DFT results

According to r²SCAN, Al2NbTi [P4/mmm, #123] has a formation energy from the elements of -0.4 eV/atom.
At the PET-OMAD-S (machine-learned potential) level, AuSr2P [R3m, #160] shows a formation energy from the elements of -0.8 eV/atom.
According to HSE06, ordered Rb0.5Cs0.5O3 [Cmmm, #65] has a formation energy from the elements of -0.3 eV/atom.
At the AM05 level, GaAgHf2 [Fm-3m, #225] shows a formation energy from the elements of -0.2 eV/atom.
According to RPA@r2SCAN, Ca4SeSF4 [Cmmm] has a formation energy from the elements of -3.4 eV/atom.
According to vdW-DF2, Au2Pt3PdHf2 [C222, #21] has a formation energy from the elements of -0.8 eV/atom.
According to GGA-PBEsol, NbTl2FrSeS3 [Cm, #8] has a formation energy from the elements of -0.8 eV/atom.
At the GGA-PBEsol level, TaZr3CN3 [P4mm] shows a formation energy from the elements of -1.5 eV/atom.